{"formula": "Au2PdHf", "sg": "#59", "case": "neutral vacant Au site, 32-atom supercell", "xc": "optPBE-vdW", "DOS within ~0.4 eV of EF [states/eV per atom]": 0.443}
{"formula": "V2WO5N", "sg": "#7", "case": "two widely spaced dopants", "xc": "HSE", "DOS within ~0.4 eV of EF [states/eV per atom]": 0.015, "net spin magnetization integrated over the cell [μ_B]": 6, "largest on-site spin moment [μ_B]": 1.452}
{"formula": "ordered Mg1.5Cd0.5Cu3Si", "sg": "#156", "xc": "HSE", "remark": "doubtful", "DOS within ~0.4 eV of EF [states/eV per atom]": 0.173}
{"formula": "PtCr3N", "sg": "#166", "case": "O dopant on a N site, site fraction 1/7", "xc": "r²SCAN", "DOS within ~0.4 eV of EF [states/eV per atom]": 0.912, "spin polarisation in the vicinity of the Fermi level [%]": 59.08, "largest on-site spin moment [μ_B]": 2.288}
{"formula": "Pd2Rh7Ni", "sg": "#5", "xc": "GGA-PBEsol", "DOS within ~0.4 eV of EF [states/eV per atom]": 1.565, "spin polarisation in the vicinity of the Fermi level [%]": -0.80, "largest on-site spin moment [μ_B]": 0.233, "mixing energy relative to Rh4Pd and Ni4Pd in the Immm structure [meV per atom]": 20.06}
{"formula": "Sc4C2Bi", "sg": "#166", "case": "Pb dopant on a Bi site, site fraction 1/4", "xc": "r²SCAN", "DOS within ~0.4 eV of EF [states/eV per atom]": 0.545}
{"formula": "Al2Nb4CN", "sg": "#164", "xc": "MS2", "DOS within ~0.4 eV of EF [states/eV per atom]": 0.359}
{"formula": "CaC6", "sg": "#194", "case": "Zr dopant on a Ca site, site fraction 1/8", "xc": "GGA-PBEsol", "DOS within ~0.4 eV of EF [states/eV per atom]": 0.187}
{"formula": "HfTiV3Mo2", "sg": "C2/m", "xc": "r²SCAN", "DOS within ~0.4 eV of EF [states/eV per atom]": 1.273, "mixing energy relative to Ti2V3Mo2 and Hf2V3Mo2 in the R-3m structure [meV per atom]": 4.064}
{"formula": "Ni4Pd3", "sg": "#160", "xc": "optB88-vdW", "DOS within ~0.4 eV of EF [states/eV per atom]": 1.517, "spin polarisation in the vicinity of the Fermi level [%]": -55.72, "largest on-site spin moment [μ_B]": 0.787}
{"formula": "Ir3AlY2", "sg": "#166", "xc": "WC", "DOS within ~0.4 eV of EF [states/eV per atom]": 0.590}
{"formula": "Ba5AuAg4", "sg": "P4/mmm", "xc": "GGA-PBEsol", "DOS within ~0.4 eV of EF [states/eV per atom]": 0.795}